DFT results

Task: estimate the ωB97X-D3(BJ) result for an intermediate of the gas-phase ligand exchange Cu(dmap)2 + SiH2Cl2 → CuH(dmap) + SiHCl2OCH(CH2N(CH3)2)(CH3) (doublet, with both the old and the new bonds; dmap: 1-dimethylamino-2-propoxide).
Answer: spin density summed over the first reactant's atoms 0.82